crystal & symmetry & system & method & remark & result \\
\hline
the aqueous cleavage of the Si-Si bond of Si(SiH3)F2-SiH3 (a cluster model of silicon) by OH⁻ & - & no further explicit waters, etchant at 1 mol/L, associative path & ωB97M-V/SMD//B3LYP-D4 & this method missed its lab check; with so few waters the barrier may be far off & Gibbs energy barrier at 25 °C (largest rise from the reactants or any minimum reached first) 34.2 kJ/mol; log10 of the Eyring rate per bond in s⁻¹ (25 °C, 1 mol/L of etchant) 6.8 \\
m-zirconium(IV) oxide & - & $\mathrm{C_{O}}$-$\mathrm{Hf_{Zr}}$ associate, charge +1, spin 1/2, on the O site with 3 Zr at a mean 2.09 Å, about C1 symmetry, nucleus: Zr with 7 O at 2.04 to 2.29 Å, 3.15 Å from the atom with the most spin & DD-PBE0 on HSE06 geometries & the isotropic part lacks core polarization & axial ⁹¹Zr hyperfine coupling b (A∥ = a + 2b) -2.13 MHz \\
a single W adatom at a close-packed step of Rh(100) & - & - & r²SCAN+rVV10 & the adatom is metastable, as it's lower once it enters or rearranges the surface; the program warned about an electronic state; the slab's magnetism may be an artefact & energy at the step's foot relative to the terrace -0.413 eV \\
4-layer GaSe with AbbA CaaC AbbA BccB stacking & - & sites lettered from the bottom, anions in capitals & optB86b-vdW & not checked against measurements; sensitive to the choice of valence shells & interlayer binding energy (per interface) 18.73 meV/Å² \\
a-Ga-Zn-O (cation ratio Ga:Zn = 1:2) & - & Zn atom (bonded to 4 O at 1.88 to 2.04 Å), defect-free, quenched sample 5 & r2SCAN meta-GGA & such values missed their lab check; a learned potential made the glass & quadrupole coupling C_Q of ⁶⁷Zn -22.0 MHz; field-gradient asymmetry η 0.54 \\
a-In–Ga–Zn–O with cation ratio In:Ga:Zn = 2:3:1 & - & O atom (bonded to 1 In, 2 Ga and 1 Zn; 3.67 Å from the defect) at interstitial H (charge -1; as H on metal; nearest metals Ga at 1.9 Å, Ga at 2.0 Å, In at 2.0 Å, Zn at 2.6 Å and In at 3.3 Å) & HSE06 on r²SCAN geometries & such values missed their lab check; a learned potential made the glass; usually not the lowest form at this charge & quadrupole coupling C_Q of ¹⁷O 4.17 MHz \\
reaction Ru(C6H6)(chd)* → Ru(cyclo[CH2CHCHCHCHCH])(C6H6)* + H* on Ru(10-11) & - & chd: 1,3-cyclohexadiene & rev-vdW-DF2 & this method puts whole depositions too far uphill; an adsorbate's ring lies on the surface, and has nearly left its metal & reaction energy (each species adsorbed separately) -3.57 eV \\
InAs & F-43m & in uniaxial strain normal to (111), lateral lattice held & r2SCAN meta-GGA & - & longitudinal modulus (at small strain) 109 GPa \\
MgZnO2 (Pmc21) with In on 12.5% of the Mg sites (2.6×10²¹ cm⁻³) & - & ordered alloy, periodic array of neutral dopants, at the undoped r2SCAN lattice, no spin-orbit coupling & HSE06 on r²SCAN geometries & this method missed its lab check & calculated change in the band gap (undoped host with as many electrons in jellium) -0.304 eV; rise of the absorption edge (undoped host with as many electrons in jellium) 1.417 eV; optical effective mass (undoped host with as many electrons in jellium) 0.547 m_e; unscreened plasma energy (undoped host with as many electrons in jellium) 2.58 eV \\
(0001) face of beta-Si$_{3}$N$_{4}$ carrying 6.0 NH$_{2}$ and 6.0 NH groups per square nanometer & - & etch step (*N)SiF3 + FNO(g) → *N(NO) + SiF4(g) (FNO breaking the last Si-N back bond; once the site has reacted with 2 HF), 1.50 nm² cell & rev-vdW-DF2//r²SCAN+rVV10 & not checked against measurements & adsorption energy before reaction (negative if bound) -0.57 eV; reaction energy (from the separated reactants to the separated products) -1.21 eV; reaction energy (from the separated reactants to the separated products, at the best site found) -1.31 eV; reaction energy (from the separated reactants to the adsorbed products, before desorption) -1.39 eV; desorption energy of the gaseous product 0.17 eV \\
cubic BAs & F-43m & Cr on B's site, net spin 2 μB at charge +1 and 3 μB at charge 0 & HISS & may be a broken-symmetry spin state; such barriers missed their lab check, and real ones can be far lower & Marcus capture barrier (hole capture at charge 0) 0.02 eV \\
amorphous In-Zn oxide (In:Zn = 1:1) & - & O atom (bonded to 1 In and 3 Zn; 2.93 Å from the defect) at an O vacancy holding one H (charge +1; as H on metal; the missing O was bonded to 1 In and 2 Zn; nearest metals Zn at 1.7 Å, Zn at 1.9 Å, In at 2.2 Å, Zn at 3.3 Å and Zn at 3.5 Å) & LAK on r²SCAN geometries & such values missed their lab check; a learned potential made the glass & quadrupole coupling C_Q of ¹⁷O -1.92 MHz \\
Mo(211) + 8.3 S/nm² (adsorbed on the bare surface) & - & reaction H2S(g) → S(surface) + H2(g), 0.97 nm² cell & rev-vdW-DF2//r²SCAN+rVV10 & r2SCAN+rVV10 missed its lab check; a rebuilt layer, which a real surface needn't reach; r2SCAN+rVV10's magnetism here may be an artefact & mean reaction energy (from zero up to this coverage) -2.57 eV \\
RhSi (rhodium monosilicide) & Pnma, orthorhombic & suspended (010)-oriented film, 0.46 nm in thickness,, 3 atomic layers, 300 K, current along [001] & PBEsol on rescaled r²SCAN geometries & not checked against measurements; functionals differ widely on its moments & ballistic conductance per width (Fermi level shifted by -0.2 eV) 3.81 G₀/nm; ballistic conductance per width (Fermi level shifted by -0.1 eV) 3.69 G₀/nm; ballistic conductance per width (Fermi level shifted by +0.1 eV) 3.78 G₀/nm; ballistic conductance per width (Fermi level shifted by +0.2 eV) 3.47 G₀/nm \\
hydroxylated α-cristobalite SiO$_{2}$(101) (single silanols, 4.9 OH/nm²) & - & adsorbed product of the step O-ZnCl* + H → O-Zn* + HCl (earlier: ZnCl2 binds at O-H and loses Cl as HCl), coverage 0.61 per nm² & r²SCAN on r²SCAN+rVV10 geometries & the product may have lower forms & shift of the vacuum level by the adsorbate (relative to the adsorbate-free surface) -0.44 eV \\
gaseous AlMe2(OtBu) & - & name: (tert-butoxo)dimethylaluminium & G0W0@ωB97X-D3(BJ)//ωB97X-D3(BJ) & not checked against measurements & binding energy of occupied level 2 (counted from the highest, with levels of like energy grouped) 10.2 eV; binding energy of occupied level 3 (counted from the highest, with levels of like energy grouped) 10.6 eV; binding energy of occupied level 4 (counted from the highest, with levels of like energy grouped) 12.0 eV; binding energy of occupied level 5 (counted from the highest, with levels of like energy grouped) 12.5 eV; binding energy of occupied level 6 (counted from the highest, with levels of like energy grouped) 13.1 eV; binding energy of occupied level 7 (counted from the highest, with levels of like energy grouped) 13.7 eV \\
CH$_{3}$N(CH$_{3}$)CH$_{2}$CH$_{2}$NCH adsorbed on the Al-terminated Ni$_{2}$Al$_{3}$(10$\bar{1}$1) surface & - & - & rev-vdW-DF2 & this method missed its lab check & formation energy (against CH4(g), NH3(g) and H2(g)) 3.25 eV \\
rutile titanium(IV) oxide & P4$_{2}$/mnm, tetragonal & $\mathrm{Al_{Ti}}$-$\mathrm{Mg_{Ti}}$ associate, charge 0, spin 1/2, about C1 symmetry, nucleus: Ti with 6 O at 1.80 to 2.11 Å, 3.93 Å from the atom with the most spin & r²SCAN on HSE06 geometries & a lower, rearranged state exists; the sign means little, as η is near 1 & quadrupole coupling eQVzz/h of ⁴⁷Ti -18.5 MHz \\
a-In–Ga–Zn–O with cation ratio In:Ga:Zn = 3:2:1 & - & O atom (neighbours Ga at 1.93 Å (which has 4 O), In at 2.04 Å (4 O), In at 2.20 Å (5 O), In at 2.50 Å (5 O); 2.03 Å from the defect) at an O vacancy (charge +2; the missing O was bonded to 1 In, 1 Ga and 1 Zn; nearest metals Ga at 2.1 Å, Zn at 2.1 Å, In at 2.2 Å, Ga at 3.1 Å and Ga at 3.3 Å) & HSE06 ΔSCF on r²SCAN geometries & not checked against measurements; a learned potential made the glass; without the cell's charged background, about 0.2 eV higher per unit of positive charge & core-level O 1s binding-energy shift (relative to its element's mean in the defect-free film) 1.08 eV \\
Ge(110) with 1 ML on-top H (one per top Ge) and 8.8 O/nm² adsorbed & - & 1.36 nm² cell & HSE06//r²SCAN+rVV10 & r2SCAN+rVV10 missed its lab check on level shifts & highest occupied level of the slab's upper half (relative to vacuum) -6.09 eV; lowest unoccupied level of the slab's upper half (relative to vacuum) -4.70 eV \\
the reaction hfac* + CH3OH* → Hhfac* + CH3O* on Ir(211) & - & Hhfac: hexafluoroacetylacetone (enol), hfac: hexafluoroacetylacetonate & r²SCAN+rVV10//rev-vdW-DF2 & not checked against measurements & reaction energy (each species adsorbed separately) -0.46 eV \\
gas-phase dissociation Hf(OMe)4(SMe2)⁺ → Hf(OMe)3(SMe2)⁺ + OCH3 & - & - & ωB97M-V//ωB97X-D3(BJ) & not checked against measurements & dissociation energy at 0 K 1.34 eV \\
a-Ga-Zn-O (cation ratio Ga:Zn = 2:1) & - & Ga atom (bonded to 4 O; 3.16 Å from the defect) at interstitial H (charge -1; as a hydroxyl; nearest metals Ga at 2.4 Å, Ga at 2.6 Å, Ga at 2.8 Å, Ga at 2.9 Å and Ga at 3.1 Å) & HSE06 on r²SCAN geometries & such values missed their lab check; a learned potential made the glass; metals trap two of the electrons & quadrupole coupling C_Q of ⁷¹Ga 18.6 MHz \\
W(CO)$_{6}$ on hydroxylated wurtzite ZnO(0001) (5.6 bridging OH/nm²) & - & coverage 0.92 per nm², intact & ωB97M-V//r²SCAN+rVV10 & not checked against measurements; the slab has an unscreened polarization field; a bond of the surface opens & adsorption energy (negative if bound) -1.17 eV \\